First-principles data

Ti4AuAg (space group No. 123) by DFT-PBEsol -> resistivity times mean free path, ρλ (in the basal plane) 17.66 10⁻¹⁶ Ω m², resistivity times mean free path, ρλ (along c) 13.72 10⁻¹⁶ Ω m², Poisson's ratio (Hill average) 0.330, longitudinal speed of sound in a polycrystal 4.991 km/s, transverse speed of sound in a polycrystal 2.513 km/s, elastic Debye temperature 328.9 K
Ba3CaIr2Ag2N2 (space group No. 69) by DFT-r2SCAN -> formation energy -0.54 eV/atom
MgCdH2O2F2 (space group No. 6) by SevenNet-0 (machine-learned potential) -> shear modulus (Hill average) 30.74 GPa, Young's modulus (Hill average) 81.07 GPa, Poisson's ratio (Hill average) 0.319, longitudinal speed of sound in a polycrystal 5.314 km/s, transverse speed of sound in a polycrystal 2.742 km/s, elastic Debye temperature 416.1 K
ScRuPtSn (space group No. 119) by DFT-PBEsol -> volume 16.5 Å³/atom
TaNb2N (space group Cmmm) by DFT-HSE06 (remark: without LO-TO splitting) -> highest zone-center phonon frequency 716 cm-1
In3GaSb4 (space group No. 160) by DFT-PBEsol -> density of states within about 0.2 eV of the Fermi level 0.044 states/eV per atom, shear modulus (Hill average) 21.98 GPa, Young's modulus (Hill average) 56.61 GPa, elastic constant C11 76.73 GPa, elastic constant C12 29.74 GPa, elastic constant C13 25.51 GPa
MnAu3S4 (space group No. 121) by DFT (LDA) -> density of states within about 0.4 eV of the Fermi level 0.567 states/eV per atom, spin polarisation near the Fermi level 28.58 %, largest spin moment on one atom 1.783 μB
Hf3Se2S3Te (space group No. 1) by r2SCAN+rVV10 (remark: doubtful: it includes the strain energy of another functional's geometry) -> energy of mixing from Hf3Se5Te and Hf3S5Te in the R3 structure 0.141 meV/atom
aluminum orthoniobate (space group No. 216) by LC-ωPBE -> computed band gap 11.95 eV
BaSrTe2 (space group No. 160) by PBEsol+D3(BJ) -> lowest optical phonon at the zone centre (negative if imaginary) 83.50 cm⁻¹
La2YGa (space group No. 123) by SCAN+rVV10 (remark: doubtful) -> density of states within about 0.2 eV of the Fermi level 0.929 states/eV per atom
Sb2SO6 (space group C2/c) by r2SCAN+D3(BJ) -> lowest optical phonon at the zone centre (negative if imaginary) 51.61 cm⁻¹, mean electronic relative permittivity 4.056, long-wavelength refractive index (mean over directions) 2.014